Computed values

crystal	system	functional	remark	slab energy in excess of the bulk crystal and free O₂ at 0 K, divided by the total area of both surfaces [J/m²]	total energy referenced to the bulk monoclinic (P21/c) crystal and isolated O₂ molecules at T = 0 K [meV per cation]	peroxide formation energy per added O, referenced to the clean slab and O₂ (negative = exothermic) [eV]
a free-standing (111) film of 5 cation layers cut from polar orthorhombic (Pca21) Hf0.5Zr0.5O2	polar axis c, Hf and Zr in alternate planes, with 4 × (O added as a peroxide) on each face per 45 Å² cell	LDA on r²SCAN+rVV10 geometries	not checked against measurements; includes the effect of the field from its faces' net charge	1.635	506.4	0.031